Calculated properties

- vacancy on an O site near the interface of SiO2 with polar-face 4H-SiC (structure model 3), 0.7 Å into the amorphous SiO2 from interface 1, the Si face, (0001), of 4H-SiC against SiO2, total charge 0, reaction: among the atoms of Si-Si + H2, a step that breaks H-H and forms Si-H and Si-H: r2SCAN meta-GGA (remark: one path at one site in one model; not checked against measurements) energy of the initial state relative to the neutral site alone and H2 in the gas -0.02 eV, energy of the final state relative to the neutral site alone and H2 in the gas -2.00 eV